Simulation summary

1. amorphous InGaZnO4 of low density (4.75 g/cm³), In atom (bonded to 5 O at 2.05 to 2.29 Å), defect-free, quenched sample 6: LAK on r2SCAN geometries (remark: such values missed their lab check, which had only other elements; a learned potential made the glass) ¹¹⁵In NQCC (C_Q) 250 MHz